PBEsol run on antipolar orthorhombic (Pbca) Hf0.5Zr0.5O2 doped with 6.25 cat.% La, charge-compensated by oxygen vacancies on 1.56% of the O sites, film constrained in plane to the (111) net of the polar phase, biaxially strained by +2%, own lowest-energy orientation, alloy modeled by one Hf15Zr15La2O63 SQS (remark: not checked against measurements) finished: shortest cell edge in the pseudocubic setting = 5.083 Å, length of the middle pseudocubic axis = 5.134 Å, longest cell edge in the pseudocubic setting = 5.299 Å
r²SCAN run on m-ZrO2 (P21/c), epitaxially strained to the (111) plane of the polar phase at +2% biaxial strain, in its own lowest-energy orientation (remark: not checked against measurements) finished: shortest cell edge in the pseudocubic setting = 4.986 Å, length of the middle pseudocubic axis = 5.151 Å, longest cell edge in the pseudocubic setting = 5.352 Å
r²SCAN+rVV10 run on tetragonal (P42/nmc) ZrO2 with Lu on 6.25% of the cation sites and Nb on 6.25% of the cation sites, stress-free, one quasi-random Zr28Lu2Nb2O64 cell (remark: not checked against measurements) finished: shortest cell edge in the pseudocubic setting = 5.082 Å, length of the middle pseudocubic axis = 5.094 Å, longest cell edge in the pseudocubic setting = 5.199 Å
LDA run on antipolar orthorhombic (Pbca) HfO2 with Be on 6.25% of the cation sites and compensating vacancies on 3.12% of the O sites, stress-free, one quasi-random Hf30Be2O62 cell (remark: not checked against measurements) finished: shortest cell edge in the pseudocubic setting = 4.964 Å, length of the middle pseudocubic axis = 5.019 Å, longest cell edge in the pseudocubic setting = 5.145 Å
r²SCAN+rVV10 run on nonpolar orthorhombic Pbcn polymorph of HfO2 in which Sc occupies 6.25% of the metal positions and F occupies 3.12% of the anion positions, zero stress, one Hf30Sc2O62F2 special quasirandom structure (SQS) (remark: not checked against measurements) finished: shortest cell edge in the pseudocubic setting = 4.900 Å, length of the middle pseudocubic axis = 5.208 Å, longest cell edge in the pseudocubic setting = 5.713 Å
r²SCAN+rVV10 run on antipolar orthorhombic (Pbca) ZrO2 doped with 6.25 cat.% Al, charge-compensated by oxygen vacancies on 1.56% of the O sites, film constrained in plane to the (111) net of the polar phase, biaxially strained by -3%, own lowest-energy orientation, alloy modeled by one Zr30Al2O63 SQS (remark: not checked against measurements) finished: shortest cell edge in the pseudocubic setting = 4.991 Å, length of the middle pseudocubic axis = 5.038 Å, longest cell edge in the pseudocubic setting = 5.174 Å
LDA run on antipolar orthorhombic (Pbca) HfO2 with Si on 6.25% of the cation sites, clamped to the polar phase's (001) plane at +2% biaxial strain, in its own lowest orientation, one quasi-random Hf30Si2O64 cell (remark: not checked against measurements) finished: shortest cell edge in the pseudocubic setting = 4.858 Å, length of the middle pseudocubic axis = 5.047 Å, longest cell edge in the pseudocubic setting = 5.311 Å
HSE06 run on Al,Y-codoped m-Hf0.5Zr0.5O2 (P21/c), 6.25% Al and 6.25% Y per cation site, compensating V_O on 3.12% of O sites, zero stress, one Hf14Zr14Al2Y2O62 special quasirandom structure (SQS) (remark: not checked against measurements) finished: shortest cell edge in the pseudocubic setting = 5.165 Å, length of the middle pseudocubic axis = 5.171 Å, longest cell edge in the pseudocubic setting = 5.309 Å
r²SCAN run on ZrO2 (tetragonal, P42/nmc) with [Ce] = 12.5% of cation sites and the dopants filling consecutive cation planes normal to the FE-phase a axis one by one, fully relaxed Zr28Ce4O64 supercell finished: shortest cell edge in the pseudocubic setting = 5.134 Å, length of the middle pseudocubic axis = 5.135 Å, longest cell edge in the pseudocubic setting = 5.266 Å
r²SCAN run on monoclinic (P21/c) Hf0.5Zr0.5O2 with Si on 6.25% of the cation sites, clamped to the polar phase's (111) plane at +2% biaxial strain, in its own lowest orientation, one quasi-random Hf15Zr15Si2O64 cell (remark: not checked against measurements) finished: shortest cell edge in the pseudocubic setting = 4.974 Å, length of the middle pseudocubic axis = 5.198 Å, longest cell edge in the pseudocubic setting = 5.269 Å
r²SCAN+rVV10 run on antipolar orthorhombic (Pbca) HfO2 with Mg on 3.12% of the cation sites and compensating vacancies on 1.56% of the O sites, clamped to the polar phase's (001) plane at +3% biaxial strain, in its own lowest orientation, one quasi-random Hf31MgO63 cell (remark: not checked against measurements) finished: shortest cell edge in the pseudocubic setting = 4.879 Å, length of the middle pseudocubic axis = 5.166 Å, longest cell edge in the pseudocubic setting = 5.379 Å
HSE06 run on 3.12 cat.% La + 3.12 cat.% Sc co-doped tetragonal HfO2 (P42/nmc) with compensating O vacancies on 1.56% of O sites, zero stress, one Hf30LaScO63 special quasirandom structure (SQS) (remark: not checked against measurements; the tetragonal cell is distorted, and is tetragonal only on average) finished: shortest cell edge in the pseudocubic setting = 5.093 Å, length of the middle pseudocubic axis = 5.098 Å, longest cell edge in the pseudocubic setting = 5.174 Å
LDA run on Ga,F-codoped monoclinic ZrO2 (P21/c) with Ga on 12.5% of cation sites and F on 6.25% of anion sites, zero stress, one Zr28Ga4O60F4 special quasirandom structure (SQS) (remark: not checked against measurements) finished: shortest cell edge in the pseudocubic setting = 5.076 Å, length of the middle pseudocubic axis = 5.108 Å, longest cell edge in the pseudocubic setting = 5.289 Å
PBEsol run on m-phase HfO2 (space group P21/c) with 12.5% Si on the cation sublattice in a clustered, adjacent-site configuration, fully relaxed Hf28Si4O64 supercell (remark: not checked against measurements; the monoclinic phase is strongly distorted) finished: shortest cell edge in the pseudocubic setting = 5.019 Å, length of the middle pseudocubic axis = 5.056 Å, longest cell edge in the pseudocubic setting = 5.319 Å
PBEsol run on Pca2₁ HfO2 with 6.25% Al on cation sites, compensated by vacancies on 1.56% of O sites, film constrained in plane to the (111) net of the polar phase, biaxially strained by +1%, own lowest-energy orientation, alloy modeled by one Hf30Al2O63 SQS (remark: not checked against measurements) finished: shortest cell edge in the pseudocubic setting = 5.009 Å, length of the middle pseudocubic axis = 5.038 Å, longest cell edge in the pseudocubic setting = 5.247 Å
HSE06 run on Gd,Ge-codoped m-ZrO2 (P21/c), 12.5% Gd and 6.25% Ge per cation site, compensating V_O on 3.12% of O sites, zero stress, one Zr26Gd4Ge2O62 special quasirandom structure (SQS) (remark: not checked against measurements) finished: shortest cell edge in the pseudocubic setting = 5.155 Å, length of the middle pseudocubic axis = 5.207 Å, longest cell edge in the pseudocubic setting = 5.382 Å
LDA run on Y,Sc-codoped m-HfO2 (P21/c), 6.25% Y and 6.25% Sc per cation site, compensating V_O on 3.12% of O sites, zero stress, one Hf28Y2Sc2O62 special quasirandom structure (SQS) (remark: not checked against measurements) finished: shortest cell edge in the pseudocubic setting = 5.091 Å, length of the middle pseudocubic axis = 5.132 Å, longest cell edge in the pseudocubic setting = 5.238 Å
LDA run on Hf0.5Zr0.5O2:Sn (6.25 cat%) in the monoclinic P21/c phase, film constrained in plane to the (111) net of the polar phase, biaxially strained by 0%, own lowest-energy orientation, alloy modeled by one Hf15Zr15Sn2O64 SQS (remark: not checked against measurements; the monoclinic phase is strongly distorted) finished: shortest cell edge in the pseudocubic setting = 5.025 Å, length of the middle pseudocubic axis = 5.137 Å, longest cell edge in the pseudocubic setting = 5.343 Å
r²SCAN run on HfO2, tetragonal, S.G. P42/nmc, cation sites 6.25% Sc and 6.25% Ta, zero stress, one Hf28Sc2Ta2O64 special quasirandom structure (SQS) (remark: not checked against measurements; the tetragonal cell has distorted in this method) finished: shortest cell edge in the pseudocubic setting = 5.062 Å, length of the middle pseudocubic axis = 5.064 Å, longest cell edge in the pseudocubic setting = 5.200 Å
LDA run on tetragonal (P42/nmc) phase of ZrO2 doped with Cr on 18.8% of cation sites, with 4.69% of the O sites vacant for charge compensation, zero stress, one Zr26Cr6O61 special quasirandom structure (SQS) (remark: not checked against measurements; the tetragonal cell is distorted, and is tetragonal only on average) finished: shortest cell edge in the pseudocubic setting = 4.986 Å, length of the middle pseudocubic axis = 5.019 Å, longest cell edge in the pseudocubic setting = 5.046 Å
r²SCAN run on antipolar orthorhombic (Pbca) Hf0.5Zr0.5O2 with Sn on 6.25% of the cation sites and uncompensated vacancies on 3.12% of the O sites, stress-free, one quasi-random Hf15Zr15Sn2O62 cell (remark: not checked against measurements) finished: shortest cell edge in the pseudocubic setting = 5.008 Å, length of the middle pseudocubic axis = 5.106 Å, longest cell edge in the pseudocubic setting = 5.259 Å
PBEsol run on monoclinic (P21/c) HfO2, stress-free finished: shortest cell edge in the pseudocubic setting = 5.098 Å, length of the middle pseudocubic axis = 5.175 Å, longest cell edge in the pseudocubic setting = 5.272 Å
LDA run on m-phase Hf0.5Zr0.5O2 (P21/c) containing lanthanum at 6.25% and tantalum at 6.25% of all cations, film constrained in plane to the (001) net of the polar phase, biaxially strained by 0%, own lowest-energy orientation, alloy modeled by one Hf14Zr14La2Ta2O64 SQS (remark: not checked against measurements) finished: shortest cell edge in the pseudocubic setting = 5.035 Å, length of the middle pseudocubic axis = 5.216 Å, longest cell edge in the pseudocubic setting = 5.239 Å
r²SCAN run on m-phase ZrO2 (P21/c) containing lanthanum at 6.25% and molybdenum at 3.12% of all cations, zero stress, one Zr29La2MoO64 special quasirandom structure (SQS) (remark: not checked against measurements) finished: shortest cell edge in the pseudocubic setting = 5.197 Å, length of the middle pseudocubic axis = 5.220 Å, longest cell edge in the pseudocubic setting = 5.413 Å
r²SCAN run on Ce-substituted Pbca Hf0.5Zr0.5O2 (antipolar orthorhombic), Ce/(all cations) = 6.25%, film constrained in plane to the (001) net of the polar phase, biaxially strained by +1%, own lowest-energy orientation, alloy modeled by one Hf15Zr15Ce2O64 SQS (remark: not checked against measurements) finished: shortest cell edge in the pseudocubic setting = 5.017 Å, length of the middle pseudocubic axis = 5.129 Å, longest cell edge in the pseudocubic setting = 5.339 Å
PBEsol run on monoclinic (P21/c) Hf0.75Zr0.25O2 with Al on 12.5% of the cation sites and compensating vacancies on 3.12% of the O sites, stress-free, one quasi-random Hf21Zr7Al4O62 cell (remark: not checked against measurements) finished: shortest cell edge in the pseudocubic setting = 5.089 Å, length of the middle pseudocubic axis = 5.100 Å, longest cell edge in the pseudocubic setting = 5.295 Å
LDA run on tetragonal (P42/nmc) Hf0.5Zr0.5O2 with Ga on 12.5% of the cation sites and compensating vacancies on 3.12% of the O sites, clamped to the polar phase's (111) plane at -2% biaxial strain, in its own lowest orientation, one quasi-random Hf14Zr14Ga4O62 cell (remark: not checked against measurements; the tetragonal cell is distorted, and is tetragonal only on average) finished: shortest cell edge in the pseudocubic setting = 4.991 Å, length of the middle pseudocubic axis = 5.018 Å, longest cell edge in the pseudocubic setting = 5.084 Å
LDA run on tetragonal (P42/nmc) phase of HfO2 doped with Ba on 6.25% of cation sites, with 3.12% of the O sites vacant for charge compensation, film constrained in plane to the (001) net of the polar phase, biaxially strained by 0%, own lowest-energy orientation, alloy modeled by one Hf30Ba2O62 SQS (remark: not checked against measurements; the tetragonal cell is distorted, and is tetragonal only on average) finished: shortest cell edge in the pseudocubic setting = 4.973 Å, length of the middle pseudocubic axis = 5.060 Å, longest cell edge in the pseudocubic setting = 5.226 Å
HSE06 run on m-phase ZrO2 (P21/c) containing aluminum at 6.25% and tungsten at 3.12% of all cations, zero stress, one Zr29Al2WO64 special quasirandom structure (SQS) (remark: not checked against measurements) finished: shortest cell edge in the pseudocubic setting = 5.121 Å, length of the middle pseudocubic axis = 5.142 Å, longest cell edge in the pseudocubic setting = 5.335 Å
r²SCAN+rVV10 run on monoclinic (P21/c) Hf0.5Zr0.5O2 with Ba on 3.12% of the cation sites and compensating vacancies on 1.56% of the O sites, clamped to the polar phase's (001) plane at -3% biaxial strain, in its own lowest orientation, one quasi-random Zr16Hf15BaO63 cell (remark: not checked against measurements) finished: shortest cell edge in the pseudocubic setting = 4.891 Å, length of the middle pseudocubic axis = 5.114 Å, longest cell edge in the pseudocubic setting = 5.398 Å
LDA run on HfO2, tetragonal, S.G. P42/nmc, cation sites 6.25% Al and 6.25% Ta, zero stress, one Hf28Al2Ta2O64 special quasirandom structure (SQS) (remark: not checked against measurements; the tetragonal cell is distorted, and is tetragonal only on average) finished: shortest cell edge in the pseudocubic setting = 4.984 Å, length of the middle pseudocubic axis = 5.015 Å, longest cell edge in the pseudocubic setting = 5.147 Å
r²SCAN run on m-phase Hf0.5Zr0.5O2 (P21/c) containing aluminum at 12.5% and tantalum at 12.5% of all cations, zero stress, one Hf12Zr12Al4Ta4O64 special quasirandom structure (SQS) (remark: not checked against measurements) finished: shortest cell edge in the pseudocubic setting = 5.070 Å, length of the middle pseudocubic axis = 5.086 Å, longest cell edge in the pseudocubic setting = 5.310 Å